{"compound": "cleavage of bromine from surface-bound SiHBr3, with SiHBr2 and Br both staying adsorbed, on TaSi2(10-12) terminated by silicon", "method": "harmonic transition-state theory on RPBE//rev-vdW-DF2", "remark": "a lower path, on which other bonds change too, may exist; the reactant is unbound in this method, so this means little", "log10 of the forward rate constant in s⁻¹ at 200 °C": 8.1, "log10 of the forward rate constant in s⁻¹ at 300 °C": 8.8, "log10 of the forward rate constant in s⁻¹ at 400 °C": 9.4}
{"compound": "Al–ligand bond scission on Al-terminated Al3Ta(110) (Al(N(CH3)2)(CH3)* → Al(CH3)* + N(CH3)2*)", "method": "harmonic transition-state theory on RPBE//rev-vdW-DF2", "log10 of the forward rate constant in s⁻¹ at 200 °C": 4.0, "log10 of the forward rate constant in s⁻¹ at 300 °C": 5.6, "log10 of the forward rate constant in s⁻¹ at 400 °C": 6.8, "log10(k_rev/s⁻¹) at 300 °C, per site at unit coverages": 8.7}